Computed values

BaAg2Se2 (P-3m1, No. 164), constrained to the SrAg2Se2 lattice / vdW-DF2 / lowest optical phonon at the zone centre (negative if imaginary): 41.83 cm⁻¹
V3Zn6Al2Ga (C2/m, No. 12), under 6 GPa pressure / HSE / volume: 13 Å³ per atom
LuZrTi2P2 (I4mm, No. 107) / r²SCAN (remark: without LO-TO splitting) / highest zone-center phonon: 356 cm⁻¹
Y2SiSe (I41/amd, No. 141) / GGA-PBEsol / elastic constant C33: 179.7 GPa / elastic constant C44: 30.80 GPa / Poisson's ratio (Hill average): 0.240 / longitudinal speed of sound in a polycrystal: 5.304 km/s / transverse speed of sound in a polycrystal: 3.102 km/s / elastic Debye temperature: 357.1 K
MgHgZn2Te4 (P3m1, No. 156) / PBE0 / lowest optical phonon at the zone centre (negative if imaginary): 25.87 cm⁻¹
GaAl3Sb3As (Pmm2, No. 25), under biaxial strain of +0.75% in the (100) plane / PBE0-1/3 / calculated smallest direct gap: 2.334 eV / energy relative to the unstrained cell: 1.281 meV/atom / mean in-plane stress, positive in tension: 0.997 GPa
BaSr3Au4Sn2 (C2, No. 5) / GGA-PBEsol / bulk modulus: 53 GPa
HPbSeCl (C2/m, No. 12), under biaxial strain of +1.5% in the (001) plane / rVV10 / lowest optical phonon at the zone centre (negative if imaginary): 29.43 cm⁻¹
ordered Al0.5In0.5Se (Cm, No. 8) / GGA-PBEsol (remark: doubtful: it relaxed to a cell whose proportions differ from the given one's by over 8%) / bulk modulus: 51 GPa
K2SrSiO4 (I-42m, No. 121) / SOGGA11 (remark: doubtful: the cell is unstable against strain in DFT) / elastic constant C11: 51.40 GPa / elastic constant C12: 11.06 GPa / elastic constant C13: 13.12 GPa / elastic constant C33: 142.5 GPa / elastic constant C44: -4.57 GPa
kawazulite (Bi2Te2Se) / rev-vdW-DF2 / lowest optical phonon at the zone centre (negative if imaginary): 38.83 cm⁻¹
Rb2Na2HfTe4 (C222, No. 21) / PET-OMat-S (machine-learned potential) / formation energy: -1.0 eV per atom
Al2SiTe (I-42d, No. 122) / GGA-PBEsol / volume: 26 Å³ per atom
Mg3Sc2Au2Zn (P-4m2, No. 115) / GGA-PBEsol / elastic constant C33: 101.0 GPa / elastic constant C44: 65.96 GPa / Poisson's ratio (Hill average): 0.298 / longitudinal speed of sound in a polycrystal: 4.314 km/s / transverse speed of sound in a polycrystal: 2.314 km/s / elastic Debye temperature: 292.4 K
MnCoSi4 (P4/mmm, No. 123), constrained to the MnOsSi4 lattice / r²SCAN / lowest optical phonon at the zone centre (negative if imaginary): 115.5 cm⁻¹
SrS3 (Aea2), on the lattice of BaS3 / DD-RSH-CAM / calculated smallest direct gap: 2.960 eV
Ca2CdTeO6 (Fm-3m, No. 225) / r²SCAN / formation energy: -2.0 eV per atom
Nb8AgPd3 (C2/m) / GGA-PBEsol / volume: 17 Å³ per atom
Ca2Cu3Sb (R-3m, No. 166) / HISS+SOC / density of states within about 0.2 eV of the Fermi level: 0.410 states/eV per atom
KRhSe2 (R3m, No. 160) / HSE12 / electron effective mass: 0.33 electron masses
HfTa2CN2 (I4mm, No. 107) / GGA-PBEsol / calculated band gap: 0.0 eV
MgAg2SnTe4 (I-4, No. 82), +2.4% axial strain in the [100] direction / WC / volume: 33 Å³ per atom
rhombohedral bismuth telluride (R-3m, No. 166), under 6 GPa pressure / M06-2X / calculated band gap: 2.8 eV; vs experiment: Bi2Te3 (R-3m) at ambient pressure: band gap = 0.15 eV (0 K)
BSe (boron monoselenide) (R-3m, No. 166), under 1.5 GPa pressure / PET-OMAD-S+D3(BJ) (machine-learned potential) (remark: without LO-TO splitting) / highest zone-center phonon: 1035 cm⁻¹